First-principles data

Task: estimate the r2SCAN result for Nb3Fe3B (Fd-3m, no. 227).
Answer: shear modulus of elasticity 92 GPa and E 236 GPa

Q: What does r2SCAN+rVV10 give for TlFeO3 (P63/mmc, no. 194)?
A: The shear modulus of elasticity is 57 GPa and the E is 153 GPa.